DFT results

crystal & case & method & remark & result \\
\hline
the gas-phase reaction Co(EtCp)2 → Co + [CH3][CH2][C]1[CH][CH][CH]([CH]2[CH][CH][CH][C]2[CH2][CH3])[CH]1 & - & r2SCAN-D4//PBE0-D3(BJ) & not checked against measurements; a ground state's spin is unsure & reaction enthalpy Δ$_{r}$H at T = 298 K 482.4 kJ mol⁻¹ \\
the gas-phase reaction NbCl5 + NH3 → NbCl4(NH2) + HCl & - & r2SCAN-D4//PBE0-D3(BJ) & not checked against measurements & reaction enthalpy ΔH$_{r}$ at T = 298 K 25.2 kJ mol⁻¹ \\
the gas-phase reaction Al(CH3)3 + cyclo[CH2SiH2CH2SiH2] → Al(CH2SiH2CH2SiH2CH3)(CH3)2 & second reactant: a molecular model of a carbosilane ring of two Si; surface modeled: a low-k organosilicate & PW6B95-D3(BJ)//ωB97X-D3(BJ) & not checked against measurements; the new group bends back onto the metal, which a surface may not allow & enthalpy change of the reaction at 298 K -115.3 kJ mol⁻¹ \\
gas-phase reaction CH3CH(CH3)CH2CH(CH3)CH3 → CH3CH(CH2)CH3 + CH3CHCH3 & - & RPBE//PBE0-D3(BJ) & - & reaction enthalpy Δ$_{r}$H at T = 298 K 292.3 kJ mol⁻¹ \\